Computed values

crystal; symmetry; method; elastic shear modulus [GPa]; E [GPa]
Sc2Ti2O7; Fd-3m; DFT-r2SCAN; 107; 275
Sr₈Bi₅I; I4̄; DFT-r2SCAN; 18; 45
ZrCd; P4/mmm; DFT-r2SCAN; 46; 119
wurtzite-derived zinc antimony nitride; Cmc2₁; DFT-r2SCAN; 70; 181